Calculated properties

Compound & Functional & Energy per atom referenced to the C2 structure [meV per atom] \\
\hline
fluorite SiO₂ & DFT (PBEsol) & 1108 \\